Computed values

## cubic PaMn2 (Fd-3m, No. 227)
r²SCAN results
avg. imaginary dielectric constant from band-to-band transitions (800–2500 nm): 63.1
mean absorption cross section per unit volume of a small sphere in water at wavelengths from 700 to 1350 nm: 2.5 μm² per μm³
mean absorption cross section per unit volume of a small sphere in water at wavelengths from 400 to 700 nm: 9.9 μm² per μm³

## CaGaN (P4/nmm)
r²SCAN results
avg. imaginary dielectric constant from band-to-band transitions (800–2500 nm): 8.8
mean absorption cross section per unit volume of a small sphere in water at wavelengths from 700 to 1350 nm: 6.6 μm² per μm³
mean absorption cross section per unit volume of a small sphere in water at wavelengths from 400 to 700 nm: 27.8 μm² per μm³

## trigonal La4Ti2W7O27 (P321, No. 150), wavelength: 633, thickness: 10
r²SCAN results
avg. imaginary dielectric constant from band-to-band transitions (800–2500 nm): 8.2

## Nb5Se4 (I4/m)
r²SCAN results
avg. imaginary dielectric constant from band-to-band transitions (800–2500 nm): 38.1
mean absorption cross section per unit volume of a small sphere in water at wavelengths from 700 to 1350 nm: 5.9 μm² per μm³
mean absorption cross section per unit volume of a small sphere in water at wavelengths from 400 to 700 nm: 15.3 μm² per μm³

## rhombohedral La2IrTe (R-3m, No. 166)
r²SCAN results
avg. imaginary dielectric constant from band-to-band transitions (800–2500 nm): 5.7
mean absorption cross section per unit volume of a small sphere in water at wavelengths from 700 to 1350 nm: 6.9 μm² per μm³
mean absorption cross section per unit volume of a small sphere in water at wavelengths from 400 to 700 nm: 8.0 μm² per μm³

## cubic Mg2PdAg (Fm-3m, No. 225)
r²SCAN results
avg. imaginary dielectric constant from band-to-band transitions (800–2500 nm): 12.7
mean absorption cross section per unit volume of a small sphere in water at wavelengths from 700 to 1350 nm: 0.8 μm² per μm³
mean absorption cross section per unit volume of a small sphere in water at wavelengths from 400 to 700 nm: 28.4 μm² per μm³